First-principles data

RPBE + transition-state theory with r²SCAN vibrations run on lanthanum disilicide [I41/amd, no. 141], stoichiometric crystal (remark: the same calculation in r2SCAN missed its lab check on diffusion in compounds; leaves out a mechanism that could be faster; a lower path may exist) finished: Arrhenius activation energy at 300 °C of the net-transport (not tracer) diffusivity of La (along c) = 3.16 eV, log10 of the net-transport (not tracer) diffusivity of La in cm²/s at 100 °C (along c) = -43.2, log10 of the net-transport (not tracer) diffusivity of La in cm²/s at 300 °C (along c) = -28.3, log10 of the net-transport (not tracer) diffusivity of La in cm²/s at 400 °C (along c) = -24.1